Calculations on rhombohedral In4BP4Sb (R3m) (at 3 GPa) with SevenNet-l3i5 (machine-learned potential) (remark: doubtful: it relaxed to a cell whose proportions differ from the given one's by over 8%) yield a lowest Γ-point phonon frequency excluding acoustic modes (imaginary reported as negative) of 22.02 cm-1. With MACE-MPA-0 (machine-learned potential), we obtain for monoclinic Li3PSSe3 (Cm) (remark: without LO-TO splitting) a highest Γ-point phonon frequency of 464 cm-1. Calculations on tetragonal lanthanum zinc antimonide LaZn2Sb (P4/mmm) with PBEsol yield an atomic volume of 22.8 Å³/atom. With MACE-MPA-0 (machine-learned potential), we obtain for trigonal lithium titanium telluride LiTiTe2 (P-3m1) (lattice fixed to that of LiScTe2) (remark: without LO-TO splitting) a highest Γ-point phonon frequency of 238 cm-1. With GW (G₀W₀@HSE06), we obtain for monoclinic Zn2CdHgS3Se (Pm) ((001) plane strained biaxially by +2.4%, remaining dimensions unchanged) a theoretical minimum vertical band gap of 1.710 eV. Calculations on half-Heusler TiPtGe (F-43m) (ε_biax = +1.6% in the (001) plane) with PBEsol yield a strain-induced change in total energy of 4.873 meV/atom and a mean in-plane normal stress in the tension-positive convention of 3.016 GPa. With r²SCAN+D3(BJ)-ATM, we obtain for cubic francium sodium gallium fluoride Fr2NaGaF6 (Fm-3m) a heat of formation of -3.04 eV per atom. Calculations on SrBi2O4 (C2/m) (on the lattice of CaBi2O4) with r2SCAN yield a lowest Γ-point phonon frequency excluding acoustic modes (imaginary reported as negative) of 64.53 cm-1, an average ε_∞ of 4.722 and a long-wavelength refractive index n_∞ averaged over polarisation directions of 2.173. Calculations on tetragonal CsKRb2Mg4P4 (I4mm) (ε_biax = +1% in the (100) plane) with LDA yield a strain-induced change in total energy of 1.115 meV/atom and a mean in-plane normal stress in the tension-positive convention of 0.685 GPa. With PET-MAD-S 1.6 (machine-learned potential), we obtain for cubic intermetallic NbRhCu4 (F-43m) (at 6 GPa) (remark: without LO-TO splitting) a highest Γ-point phonon frequency of 414 cm-1. With r²SCAN-L, we obtain for cubic Ba2ZrGeO6 (Fm-3m) (lattice fixed to that of Ba2ZrSnO6) a theoretical VBM–CBM gap of 3.11 eV. With HSE06+D3, we obtain for monoclinic RbTaSBr4 (C2) (remark: doubtful: it relaxed to a cell whose proportions differ from the given one's by over 8%) a theoretical VBM–CBM gap of 3.29 eV. With v2-sregTM, we obtain for hexagonal intermetallic Nb3Co2In3 (P-62m) a density of states within about 0.2 eV of the Fermi energy of 0.380 states/eV per atom, an electron spin polarization in an energy window around E_F of -18.81 % and a largest local magnetic moment (spin contribution) of 1.027 Bohr magnetons. Calculations on monoclinic CdBiS2I (C2/m) with HSE06 yield a ρ of 6.186 g/cc, an avg. NN distance r_NN of 2.668 Å, a unit-cell edge length a of 13.47 Å, a lattice parameter b of 4.102 Å, a c-axis lattice parameter of 9.965 Å and an angle β between the conventional lattice vectors a and c of 92.80 degrees. Calculations on orthorhombic intermetallic Rh2PtCuAl4 (C222) with r²SCAN+SOC yield a heat of formation of -0.89 eV per atom. Calculations on trigonal GaB3As3Sb (P3m1) with optB88-vdW yield a lowest Γ-point phonon frequency excluding acoustic modes (imaginary reported as negative) of 56.77 cm-1.